DFT results

r2SCAN+rVV10 gives the (010) surface of FeBi2SnO6 (space group P21/c) (6.0 Å film) (remark: doubtful: it includes the strain energy of another functional's geometry) a specific surface energy of 0.9 J m-2.